{"formula": "wurtzite gallium nitride", "sg": "No. 186", "case": "complex of a gallium vacancy defect and gallium-site indium (VGa–InGa), charge -2, spin 1/2, about Cs symmetry, nucleus: N with 4 Ga at 1.94 to 1.97 Å, 2.96 Å from the atom with the most spin, mean of 2 alike", "xc": "HSE06", "isotropic ¹⁴N hyperfine coupling a [MHz]": 5.45, "axial ¹⁴N hyperfine coupling b (A∥ = a + 2b) [MHz]": 2.26, "quadrupole coupling eQVzz/h of ¹⁴N [MHz]": 0.15, "field-gradient asymmetry η": 0.11, "net spin on the atom (in its Voronoi cell) [electrons]": 0.039, "net s spin on the atom (in its PAW sphere) [electrons]": 0.002}
{"formula": "wurtzite AlN", "sg": "P63mc", "case": "C on N's site next to Ti on Al's site, charge +1, spin 1/2, about C3v symmetry, nucleus: N with 4 Al at 1.89 to 1.90 Å, 3.0 Å from the atom with the most spin, mean of 3 alike", "xc": "PBEsol on HSE06 geometries", "isotropic ¹⁴N hyperfine coupling a [MHz]": 2.78, "axial ¹⁴N hyperfine coupling b (A∥ = a + 2b) [MHz]": 3.51, "quadrupole coupling eQVzz/h of ¹⁴N [MHz]": 0.47, "net spin on the atom (in its Voronoi cell) [electrons]": 0.067}